Calculated properties

formula	symmetry	system	functional	calculated band gap [eV]
CdPbAsP(010) slab	Cc, monoclinic	thickness t = 12.9 Å	r2SCAN+rVV10	0.39
MgY2Au	-	film with its surfaces parallel to the (110) planes, ~8 Å thick	vdW-DF-cx	0.00